First-principles data

LDA gives the LuO2Sc (11-20) surface (R-3m) (3.5 Å thick layer) a work function of 2.90 eV.